Simulation summary

C13H10CdCl2N6 (P-1) / HSE06 / computed minimum direct band gap 3.80 eV / computed band gap with SOC 3.76 eV
Rb₂AgBaCl₅ (Cmc2₁) / HSE06 / computed minimum direct band gap 4.57 eV / computed band gap with SOC 4.49 eV
SrCuCo₂F₈ (Cmmm) / r²SCAN+U / computed minimum direct band gap 1.25 eV
CrPaO₅ (C2) / HSE06 / computed minimum direct band gap 2.15 eV / computed band gap with SOC 1.97 eV
K₃Tl₃MnBr₈ (R-3m) / HSE06 / computed minimum direct band gap 4.31 eV / computed band gap with SOC 4.01 eV
LiTl₂Rh₃F₁₂ (R-3m) / r²SCAN / computed minimum direct band gap 1.67 eV / computed band gap with SOC 1.59 eV
Ba₂Pb₂YCu₃O₈ (P222₁) / HSE06 / computed minimum direct band gap 2.06 eV / computed band gap with SOC 1.97 eV
CH₁₄CoN₁₁O₇ (I4₁md) / r²SCAN+rVV10 / computed minimum direct band gap 2.26 eV
Lu2MoO6 (C2/c) / HSE06 / computed minimum direct band gap 3.19 eV / computed band gap with SOC 3.12 eV
Na₃TlCl₄ (Pmmm) / r²SCAN+rVV10 / computed minimum direct band gap 3.34 eV / computed band gap with SOC 2.93 eV
C₁₀H₁₈Cl₄CuN₄ (P-1) / HSE06 / computed minimum direct band gap 2.72 eV
CeYbSe₃ (Cmcm) / HSE06 / computed minimum direct band gap 1.06 eV